Computed values

At the hybrid DFT (HSE06) level, Mg3Sc2Ru (space group P4/mmm) shows a density of states within about 0.4 eV of the Fermi energy of 0.342 states/eV per atom.
According to DFT (r2SCAN), B substituting for C (next to 6 Nb) in TiNbCAs (space group P-3m1) (1 in 8) has a density of states within about 0.4 eV of the Fermi energy of 0.294 states/eV per atom.